Computed values

## La4Co2Sn5 (C2/m)
PET-OMat-S (machine-learned potential) results
formation energy: -0.6 eV/atom

## tetragonal perovskite HfSrO3
DFT (r2SCAN) results
formation energy: -3.7 eV/atom
measured: HfSrO3 (monoclinic): formation enthalpy -1827 kJ/mol

## Li3Na2FrP2 (R-3m, rhombohedral)
PET-MAD-S 1.6 (machine-learned potential) results
formation energy: -0.5 eV/atom

## Sn2Au2Pd (C2/c, monoclinic)
hybrid DFT (HSE06) results
remark: doubtful: it includes the strain energy of another functional's geometry
formation energy: -0.2 eV/atom

## AlZn3Ba4 (Pmm2, orthorhombic)
DFT (r2SCAN) results
formation energy: -0.2 eV/atom

## Al3NiRhRu (P4mm, tetragonal)
N12 results
formation energy: -0.8 eV/atom

## Sn2RhLa (Cmcm, orthorhombic)
hybrid DFT (HSE06) results
remark: doubtful: it includes the strain energy of another functional's geometry
formation energy: -0.9 eV/atom

## Mg2PdAu6 (C2/m)
hybrid DFT (HSE06) results
remark: doubtful: it includes the strain energy of another functional's geometry
formation energy: -0.4 eV/atom

## BaGe7P12 (R-3, rhombohedral)
DFT (PBEsol) results
formation energy: -0.2 eV/atom

## OsHCl6 (C2/m)
r2SCAN+D3(BJ) results
formation energy: -0.6 eV/atom

## Au4Sr5Ge (P4/mmm, tetragonal)
DFT (PBEsol) results
formation energy: -0.6 eV/atom

## AsSBr (P21/m), sheet, 1 layer
rVV10 results
formation energy: -0.4 eV/atom

## InSc2Si2 (P4/mbm, tetragonal)
DFT (PBEsol) results
formation energy: -0.7 eV/atom

## AlFe2Si (P4/mmm, tetragonal)
DFT (PBEsol) results
formation energy: -0.6 eV/atom

## ordered Ba0.5Sr0.5 (Fd-3m, cubic)
hybrid DFT (HSE06) results
remark: doubtful: it includes the strain energy of another functional's geometry
formation energy: 0.0 eV/atom

## ZnMgGe4O10 (C2, monoclinic)
MACE-MPA-0 (machine-learned potential) results
formation energy: -1.9 eV/atom

## Hg3Te2S (C2)
PET-OMAD-S+D3(BJ) (machine-learned potential) results
formation energy: -0.1 eV/atom

## HgCu2SiS3Se (Cm, monoclinic)
hybrid DFT (HSE06) results
formation energy: -0.5 eV/atom

## Ga3AlPd2Sc3 (P-6, hexagonal)
MS-PBEl results
remark: doubtful: it includes the strain energy of another functional's geometry
formation energy: -0.8 eV/atom

## La6MoO12 (R-3)
DFT (PBEsol) results
formation energy: -3.2 eV/atom

## Sc4SbTe3 (I4/mmm, tetragonal)
r2SCAN+SOC results
remark: doubtful: it includes the strain energy of another functional's geometry
formation energy: -1.3 eV/atom

## Ba3CuIn (C2/m)
PET-OMAD-S (machine-learned potential) results
formation energy: -0.1 eV/atom

## ordered Ti2In0.5Ga0.5 (C2/m, monoclinic)
DFT (r2SCAN) results
formation energy: -0.3 eV/atom

## Co2NdB2 (I4/mmm, tetragonal)
DFT (PBEsol) results
formation energy: -0.5 eV/atom